Q: What does r²SCAN+rVV10 give for a single Sn adatom on bare W-terminated WC(0001) (no reaction with the surface) (remark: this method missed its lab check)?
A: The binding energy relative to the free atom (positive = bound) is 4.20 eV.

Q: What does rev-vdW-DF2 give for the CCH2CH2CHCHCH2CH2CH ring adsorbed on Ir(100) (remark: some starts fell apart, so it may be short-lived)?
A: The nearest surface Ir distance from adsorbate C is 2.06 angstrom, the nearest surface Ir distance from adsorbate H is 1.90 angstrom, the r_max(C–C), adsorbate-internal bonds is 1.55 angstrom and the intramolecular C–H bond length of the adsorbed species is 1.17 angstrom.

Q: What does PBEsol on rescaled r²SCAN geometries give for a free-standing 1.83 nm thick (001) film of ZrSi2 (space group Cmcm) (10 atomic layers, 300 K, current along [100]) (remark: not checked against measurements)?
A: The Sharvin conductance per unit width with E_F shifted by -0.2 eV is 8.23 G₀/nm, the Sharvin conductance per unit width with E_F shifted by -0.1 eV is 7.47 G₀/nm, the Sharvin conductance per unit width with E_F shifted by +0.1 eV is 4.86 G₀/nm and the Sharvin conductance per unit width with E_F shifted by +0.2 eV is 3.72 G₀/nm.

Task: estimate the HSE06 ΔSCF on r²SCAN+rVV10 geometries result for a surface Hf atom (bonded to 6 O, and to N of the adsorbate; 1.4 Å below the adsorbate-free surface's top heavy atom; one of 2 alike) beside intact adsorbed benzotriazole on bare monoclinic HfO2(-111) (coverage 0.76 per nm²) (remark: its lab check passed, but had no case like this; its calibration, in a metal, may not carry over; at best metastable, as a reacted form is lower; less sure for a transition metal in a compound).
Answer: Hf 4f7/2 core-level binding energy (CLBE, from the surface's pre-adsorption vacuum level, aligned to one measured peak) 21.68 eV